[rVV10] Ru2Ni [Cmcm, #63], (0 0 1) surface, t_film = 10.5 Å: work function = 5.33 eV
[r2SCAN] Co2PdNi [P-6m2, #187], (11-20) surface, t_film = 7.7 Å: work function = 4.35 eV
[PBEsol] NiAl2, thin film exposing the (100) face, parent-cubic {111} orientation, thickness of about 13 Å, with replacement of the outermost aluminum by gallium: work function = 4.54 eV
[r2SCAN+D3(BJ)+SOC] AgCu2Al [P4mm], (110) surface, 10.9 Å film: work function = 4.67 eV
[LDA] ZrCoNiSn [F-43m], (110) surface, 8.8 Å film: work function = 4.20 eV
[r2SCAN] HfTi2Al2, thin film exposing the (100) face, about 7 Å thick, orientation given in the ordered crystal's axes, with gallium in place of the outermost aluminum: work function = 3.98 eV
[HISS] FePt2Ni [I-4m2], (100) surface, 3.7 Å film (remark: doubtful): work function = 4.74 eV
[SG4] PdCu3, thin film exposing the (100) face, ~7 Å thick: work function = 4.62 eV